Simulation summary

PBEsol ΔSCF on r2SCAN+rVV10 geometries run on amorphous Si3N4 surface with 4.3 NH2 and 4.3 NH groups per nm², Si atom (in a molecule with no bond to the surface; bonded to N and 3 C) of intact adsorbed SiMe3(NMe2), coverage 0.86 per nm² (remark: its lab check passed, but had no case like this; one small patch, and a learned potential made the glass; the surface is metastable, as it has a lower form) finished: binding energy Eb of the silicon 2p3/2 level with respect to the vacuum level of the surface without adsorbates (calibrated to one measured line) = 105.22 eV, Si 2p3/2 CLS relative to the substrate component = 0.11 eV
HSE06 ΔSCF on r2SCAN+rVV10 geometries run on clean Si(100)-p(2×2) surface with asymmetric dimers, surface Si atom (bonded to 3 Si, and to Cl of the adsorbate; 0.5 Å below the adsorbate-free surface's top heavy atom) beside intact adsorbed MoO2Cl2, coverage 0.85 per nm² (remark: its lab check passed, but had no case like this; at best metastable, as a reacted form is lower) finished: binding energy Eb of the silicon 2p3/2 level with respect to the vacuum level of the surface without adsorbates (calibrated to one measured line) = 105.38 eV, Si 2p3/2 CLS relative to the substrate component = 1.08 eV
PBEsol ΔSCF on r2SCAN+rVV10 geometries run on amorphous HfO2 with 6.7 OH per nm², Si atom (in I3Si; bonded to 3 I, and to O of the surface) of reacted SiI4 (split into I3Si (on O) and I (on Hf)), coverage 0.84 per nm² (remark: its lab check passed, but had no case like this; one small patch, and a learned potential made the glass; other products may be lower) finished: binding energy Eb of the silicon 2p3/2 level with respect to the vacuum level of the surface without adsorbates (calibrated to one measured line) = 106.70 eV
PBEsol ΔSCF on r2SCAN+rVV10 geometries run on bare Si0.5Ge0.5(100) in the p(2×2) buckled-dimer reconstruction, surface Si atom (bonded to Si and Ge, and to F and N of the adsorbate; 0.4 Å below the adsorbate-free surface's top heavy atom) beside reacted NF3 (split into FN (on Ge and Si), F (on Si) and F (on Ge)), coverage 0.82 per nm² (remark: one random arrangement of the alloy; other products may be lower) finished: binding energy Eb of the silicon 2p3/2 level with respect to the vacuum level of the surface without adsorbates (calibrated to one measured line) = 105.43 eV, Si 2p3/2 CLS relative to the substrate component = 1.14 eV
HSE06 ΔSCF on r2SCAN+rVV10 geometries run on α-cristobalite SiO2(101) surface with 4.9 F atoms per nm², surface Si atom (bonded to F and 3 O, and to N of the adsorbate; 1.2 Å below the adsorbate-free surface's top heavy atom) beside reacted Zr(NMe2)4 (split into C6H18FN3Zr (with F from the slab, on O and Si) and C2H6N (on Si)), coverage 0.61 per nm² (remark: its lab check passed, but had no case like this; other products may be lower) finished: binding energy Eb of the silicon 2p3/2 level with respect to the vacuum level of the surface without adsorbates (calibrated to one measured line) = 109.56 eV, Si 2p3/2 CLS relative to the substrate component = -0.28 eV
r2SCAN ΔSCF on r2SCAN+rVV10 geometries run on bare C54-TiSi2(001), surface Si atom (bonded to 2 Si and 3 Ti, and to S of the adsorbate; 0.1 Å below the adsorbate-free surface's top heavy atom) beside adsorbed atomic S, coverage 0.64 per nm² (remark: its lab check passed, but had no case like this; the thin slab distorts; the surface is metastable, as it has a lower form) finished: Si 2p3/2 binding energy (referenced to the Fermi level, calibrated to one measured line) = 99.63 eV, Si 2p3/2 CLS relative to the substrate component = 0.66 eV, Si 2p3/2 initial-state shift vs. the substrate line = 0.68 eV, Si 2p3/2 core-level shift from the substrate line (final-state part only) = -0.02 eV